Calculated properties

SevenNet-l3i5 (machine-learned potential) predicts that HfMgF6 (Fm-3m) has a bulk modulus of 80 GPa. MACE-MPA-0 (machine-learned potential) predicts that Cu4Au5 (I4/mmm) has a bulk modulus of 133 GPa. rev-vdW-DF2 gives AgBO2 (C2/c) a bulk modulus of 82 GPa. SevenNet-l3i5 (machine-learned potential) predicts that SrCd2As2O8 (R-3) has a bulk modulus of 66 GPa.